Simulation summary

Calculations on Nb2MoAu2 in No. 139 with GGA-PBEsol yield a basal-plane ρλ of 17.77 10⁻¹⁶ Ω m², a ρλ along the c-axis of 12.63 10⁻¹⁶ Ω m², a VRH Poisson's ratio of 0.346, a polycrystalline longitudinal elastic wave velocity vl of 4.828 km s⁻¹, a polycrystalline shear wave velocity of 2.342 km s⁻¹ and a Debye temperature from elastic wave velocities of 306.2 K. With r²SCAN, we obtain for YNiCu in No. 187 a basal-plane ρλ of 10.28 10⁻¹⁶ Ω m² and a ρλ along the c-axis of 13.36 10⁻¹⁶ Ω m². Calculations on AgSb2 in No. 164 (fixed CdSb2 cell) with r²SCAN yield a basal-plane ρλ of 12.59 10⁻¹⁶ Ω m² and a ρλ along the c-axis of 15.19 10⁻¹⁶ Ω m². With r²SCAN, we obtain for TiAg2In in P4mm a basal-plane ρλ of 12.84 10⁻¹⁶ Ω m² and a ρλ along the c-axis of 12.67 10⁻¹⁶ Ω m². Calculations on Pt2CuZn in No. 139 with r²SCAN yield a basal-plane ρλ of 9.159 10⁻¹⁶ Ω m² and a ρλ along the c-axis of 8.812 10⁻¹⁶ Ω m². Calculations on VTa2 in No. 139 with r²SCAN yield a basal-plane ρλ of 4.160 10⁻¹⁶ Ω m² and a ρλ along the c-axis of 6.714 10⁻¹⁶ Ω m². Calculations on ScTiAuGa in No. 99 (fixed ScTiIrGa cell) with GGA-PBEsol yield a basal-plane ρλ of 9.768 10⁻¹⁶ Ω m² and a ρλ along the c-axis of 17.23 10⁻¹⁶ Ω m². With r²SCAN, we obtain for WZn2Ga in No. 123 a basal-plane ρλ of 10.72 10⁻¹⁶ Ω m² and a ρλ along the c-axis of 16.16 10⁻¹⁶ Ω m². Calculations on Ti2InN in No. 160 with GGA-PBEsol yield a basal-plane ρλ of 15.19 10⁻¹⁶ Ω m² and a ρλ along the c-axis of 21.14 10⁻¹⁶ Ω m². Calculations on AuMgCu2 in No. 123 (fixed AuAgCu2 cell) with GGA-PBEsol yield a basal-plane ρλ of 8.013 10⁻¹⁶ Ω m² and a ρλ along the c-axis of 8.225 10⁻¹⁶ Ω m². Calculations on AuCuCoSn in No. 156 (pressurized to 10 GPa) with r²SCAN yield a basal-plane ρλ of 11.94 10⁻¹⁶ Ω m² and a ρλ along the c-axis of 18.10 10⁻¹⁶ Ω m². Calculations on SbAuNiSn in P3m1 with r²SCAN yield a basal-plane ρλ of 10.32 10⁻¹⁶ Ω m² and a ρλ along the c-axis of 17.08 10⁻¹⁶ Ω m². With r²SCAN, we obtain for TiW2Ga in P4/mmm a basal-plane ρλ of 10.83 10⁻¹⁶ Ω m² and a ρλ along the c-axis of 12.60 10⁻¹⁶ Ω m². Calculations on ZrVAl2 in No. 139 (fixed TiVAl2 cell) with GGA-PBEsol yield a basal-plane ρλ of 10.47 10⁻¹⁶ Ω m² and a ρλ along the c-axis of 10.31 10⁻¹⁶ Ω m². With r²SCAN, we obtain for Au2Ag in I4/mmm a basal-plane ρλ of 10.22 10⁻¹⁶ Ω m² and a ρλ along the c-axis of 8.970 10⁻¹⁶ Ω m². Calculations on TiRuPdGa in No. 119 with r²SCAN yield a basal-plane ρλ of 135.7 10⁻¹⁶ Ω m² and a ρλ along the c-axis of 5.675 10⁻¹⁶ Ω m². Calculations on Mo2GaC in R3m with r²SCAN yield a basal-plane ρλ of 9.012 10⁻¹⁶ Ω m². Calculations on LuPt2Al3 in P6/mmm with GGA-PBEsol yield a basal-plane ρλ of 13.55 10⁻¹⁶ Ω m², a ρλ along the c-axis of 13.59 10⁻¹⁶ Ω m², a VRH Poisson's ratio of 0.277, a polycrystalline longitudinal elastic wave velocity vl of 4.811 km s⁻¹, a polycrystalline shear wave velocity of 2.672 km s⁻¹ and a Debye temperature from elastic wave velocities of 345.6 K. Calculations on Rh3Ni in No. 187 with r²SCAN (remark: not the ground state; doubtful) yield a basal-plane ρλ of 4.991 10⁻¹⁶ Ω m² and a ρλ along the c-axis of 4.071 10⁻¹⁶ Ω m². With r²SCAN, we obtain for Mo2PtRh in P4/mmm a basal-plane ρλ of 6.834 10⁻¹⁶ Ω m² and a ρλ along the c-axis of 10.81 10⁻¹⁶ Ω m². With GGA-PBEsol, we obtain for SrMgAg in P4/nmm a basal-plane ρλ of 11.61 10⁻¹⁶ Ω m², a ρλ along the c-axis of 23.63 10⁻¹⁶ Ω m², a VRH Poisson's ratio of 0.358, a polycrystalline longitudinal elastic wave velocity vl of 3.275 km s⁻¹, a polycrystalline shear wave velocity of 1.541 km s⁻¹ and a Debye temperature from elastic wave velocities of 170.9 K. Calculations on RhIn2 in No. 123 (fixed CoIn2 cell) with r²SCAN yield a basal-plane ρλ of 8.254 10⁻¹⁶ Ω m² and a ρλ along the c-axis of 19.31 10⁻¹⁶ Ω m². Calculations on Sc2GaAl3 in No. 166 with GGA-PBEsol yield a basal-plane ρλ of 14.34 10⁻¹⁶ Ω m², a ρλ along the c-axis of 13.61 10⁻¹⁶ Ω m², a VRH Poisson's ratio of 0.188, a polycrystalline longitudinal elastic wave velocity vl of 7.069 km s⁻¹, a polycrystalline shear wave velocity of 4.380 km s⁻¹ and a Debye temperature from elastic wave velocities of 554.3 K. Calculations on TaAgNiCu in I-4m2 with r²SCAN yield a basal-plane ρλ of 13.12 10⁻¹⁶ Ω m² and a ρλ along the c-axis of 17.56 10⁻¹⁶ Ω m². Calculations on Zr3CuZn2 in No. 123 with r²SCAN yield a basal-plane ρλ of 13.63 10⁻¹⁶ Ω m², a ρλ along the c-axis of 16.43 10⁻¹⁶ Ω m², a VRH Poisson's ratio of 0.377, a polycrystalline longitudinal elastic wave velocity vl of 4.681 km s⁻¹, a polycrystalline shear wave velocity of 2.077 km s⁻¹ and a Debye temperature from elastic wave velocities of 266.4 K. With GGA-PBEsol, we obtain for Nb2VAu2 in No. 139 a basal-plane ρλ of 9.986 10⁻¹⁶ Ω m², a ρλ along the c-axis of 15.40 10⁻¹⁶ Ω m², a VRH Poisson's ratio of 0.387, a polycrystalline longitudinal elastic wave velocity vl of 4.539 km s⁻¹, a polycrystalline shear wave velocity of 1.948 km s⁻¹ and a Debye temperature from elastic wave velocities of 258.1 K. With r²SCAN, we obtain for Sc2Au3Ag in P4mm a basal-plane ρλ of 15.61 10⁻¹⁶ Ω m², a ρλ along the c-axis of 25.80 10⁻¹⁶ Ω m² and a VRH Poisson's ratio of 0.317. Calculations on Ti3TaIn2 in No. 164 with GGA-PBEsol yield a basal-plane ρλ of 18.06 10⁻¹⁶ Ω m², a ρλ along the c-axis of 22.60 10⁻¹⁶ Ω m², a VRH Poisson's ratio of 0.319, a polycrystalline longitudinal elastic wave velocity vl of 4.841 km s⁻¹, a polycrystalline shear wave velocity of 2.494 km s⁻¹ and a Debye temperature from elastic wave velocities of 318.4 K. Calculations on Mg2AlSn in I4/mmm with optB86b-vdW yield a basal-plane ρλ of 7.209 10⁻¹⁶ Ω m² and a ρλ along the c-axis of 9.853 10⁻¹⁶ Ω m². Calculations on YPt2Zn in No. 123 with r²SCAN yield a basal-plane ρλ of 15.59 10⁻¹⁶ Ω m² and a ρλ along the c-axis of 7.132 10⁻¹⁶ Ω m². With GGA-PBEsol, we obtain for PtAl4Si in No. 166 a basal-plane ρλ of 9.972 10⁻¹⁶ Ω m², a ρλ along the c-axis of 24.19 10⁻¹⁶ Ω m², a VRH Poisson's ratio of 0.322, a polycrystalline longitudinal elastic wave velocity vl of 5.577 km s⁻¹, a polycrystalline shear wave velocity of 2.859 km s⁻¹ and a Debye temperature from elastic wave velocities of 367.6 K. With GGA-PBEsol, we obtain for CaNiZn4 in No. 187 a basal-plane ρλ of 13.91 10⁻¹⁶ Ω m², a ρλ along the c-axis of 8.404 10⁻¹⁶ Ω m², a VRH Poisson's ratio of 0.293, a polycrystalline longitudinal elastic wave velocity vl of 4.741 km s⁻¹, a polycrystalline shear wave velocity of 2.564 km s⁻¹ and a Debye temperature from elastic wave velocities of 338.9 K.